{"compound": "C5H9I4Hg2NO2", "space_group": "No. 1", "method": "HSE06+D3", "remark": "doubtful", "hole mass (harmonic mean over directions) [m_e]": 1.703}